First-principles data

compound & space group & functional & result \\
\hline
La₂NiRhO₆ & C2/m, No. 12 & r2SCAN+U & volume per atom 12.2 Å3/atom \\
ZrTiHgZn & F-43m, No. 216 & r2SCAN meta-GGA & shear modulus 39 GPa; Young modulus 105 GPa \\
Fe₄V₂O₁₁ & P321, No. 150 & r2SCAN+rVV10 & largest local moment 3.79 μB; μ_0M_s 0.00 T; energy by which FM order is favored over the best competing order -185 meV per magnetic atom \\
AcIr₂Be₂ & Fddd, No. 70 & DFT (PBE) & magnetic moment 0.00 μB per atom \\
PaUIr₂ & F-43m, No. 216 & r2SCAN meta-GGA & magnetic moment 0.26 μB per atom \\
Ba₂P₂TeS₅ & P-1, No. 2 & r2SCAN+rVV10 & crystal density 3.80 g cm⁻³; E_hull (compound itself excluded from the hull) 36 meV/atom; E_coh per atom 4.22 eV atom⁻¹ \\
Nb₄AuCd(110) surface & Cmmm, No. 65 & r2SCAN meta-GGA & work function 4.00 eV \\
Li₂RhF₇ & P4₂/m, No. 84 & DFT (PBE) & ΔHf -2.03 eV atom⁻¹ \\